UAuS (P4/nmm) was studied in GGA-PBE, where its energy of formation equals -0.87 eV per atom.
Hg<sub>2</sub>FeSc<sub>6</sub> (P-62m) was studied in GGA-PBEsol, where its energy of formation equals -0.30 eV per atom.
post-perovskite PtCaO<sub>3</sub> was studied in vdW-DF3-opt2, where its energy of formation equals -1.80 eV per atom.
TiAgF<sub>6</sub> (P-1) was studied in r2SCAN+U, where its energy of formation equals -2.75 eV per atom.
Within r²SCAN, MnSr<sub>2</sub>Li<sub>2</sub>N<sub>4</sub> (Cc) is found to have an energy of formation of -0.77 eV per atom.
Within r²SCAN, Lu4In2O (I4/mmm) is found to have an energy of formation of -1.20 eV per atom.
NbMgB<sub>3</sub>H (Cmcm) (spin-unpolarized) was studied in r²SCAN, where its energy of formation equals -0.39 eV per atom.
Within r²SCAN, NaPS3 (Cc) is found to have an energy of formation of -0.69 eV per atom.
Within r2SCAN+rVV10, Mg<sub>5</sub>Se<sub>4</sub>I<sub>2</sub> (P-3m1) is found to have an energy of formation of -1.38 eV per atom.
TaLa<sub>2</sub>N<sub>3</sub>S (P4/nmm) was studied in GGA-PBE, where its energy of formation equals -1.62 eV per atom.
Within r²SCAN, Sr3EuO4 (Cmmm) is found to have an energy of formation of -2.97 eV per atom.
MnLi<sub>2</sub>As (F-43m) was studied in GGA-PBE, where its energy of formation equals -0.27 eV per atom.
Within GGA-PBE, InMgCa (Pnma) is found to have an energy of formation of -0.33 eV per atom.
Bi<sub>2</sub>SrS<sub>4</sub> (Pnma) was studied in r2SCAN+rVV10, where its energy of formation equals -1.05 eV per atom.
GaSmSb<sub>2</sub> (C222<sub>1</sub>) was studied in r²SCAN, where its energy of formation equals -0.75 eV per atom.
KSbO<sub>2</sub> (C2/c) was studied in r²SCAN, where its energy of formation equals -1.65 eV per atom.
Hf3TiO8 (P1) was studied in r2SCANh, where its energy of formation equals -3.69 eV per atom.
Within GGA-PBE, Pt5Ga2 (C2/m) is found to have an energy of formation of -0.45 eV per atom.
samarium magnesium silicide (Sm₂MgSi₂) (P4/mbm) was studied in r²SCAN, where its energy of formation equals -0.77 eV per atom.
Within r2SCANh, VBaNaO<sub>4</sub> (P3) is found to have an energy of formation of -2.84 eV per atom.
Within r²SCAN, BaS·8H<sub>2</sub>O (Amm2) is found to have an energy of formation of -1.11 eV per atom.
Within GGA-PBE, Ir<sub>3</sub>WTa<sub>2</sub>Ge<sub>3</sub> (Imm2) is found to have an energy of formation of -0.38 eV per atom.
Within GGA-PBE, LiBSe<sub>2</sub> (I-42d) is found to have an energy of formation of -0.56 eV per atom.
Within r²SCAN, Rb2FeF6 (I4/mmm) is found to have an energy of formation of -2.71 eV per atom.
As measured, TiCs2Cl6 (Fm-3m) has a formation enthalpy of -1797 kJ/mol. vacancy-ordered double perovskite TiCs<sub>2</sub>Cl<sub>6</sub> was studied in GGA-PBE, where its energy of formation equals -1.90 eV per atom.
Within GGA-PBE, NaCl-type DyS is found to have an energy of formation of -2.00 eV per atom.
Experiment gives AlKSi3O8 (sanidine, C2/m) a formation enthalpy of -3959.6 kJ/mol (298.15 K). Within r2SCAN0, AlKSi<sub>3</sub>O<sub>8</sub> (Cm) is found to have an energy of formation of -2.96 eV per atom.
HgGdCsS<sub>3</sub> (Cmcm) was studied in r2SCAN+rVV10, where its energy of formation equals -1.51 eV per atom.
Within r²SCAN, GaMnNb (P-62m) is found to have an energy of formation of -0.32 eV per atom.
Within r²SCAN, Ni<sub>4</sub>Mn<sub>2</sub>Ba<sub>3</sub>As<sub>6</sub> (Fmmm) is found to have an energy of formation of -0.79 eV per atom.
W<sub>3</sub>MgH<sub>2</sub> (C2/m) was studied in r²SCAN, where its energy of formation equals 0.09 eV per atom.
When Nb2O5 (phase not stated) is measured, the formation enthalpy is -1896.5 kJ/mol. B-Nb<sub>2</sub>O<sub>5</sub> was studied in HSE, where its energy of formation equals -2.73 eV per atom.